Calculated properties

compound	space group	case	theory	Seebeck coefficient at 900 K (doping 1e+18 per cm³) [μV/K]	Seebeck coefficient at 900 K (doping 1e+19 per cm³) [μV/K]	Seebeck coefficient at 900 K (doping 1e+20 per cm³) [μV/K]	Seebeck coefficient at 900 K (doping 1e+21 per cm³) [μV/K]
tetragonal PbZrO$_3$	P4mm, tetragonal	holes in the valence band	r²SCAN + spin-orbit coupling	679	481	290	147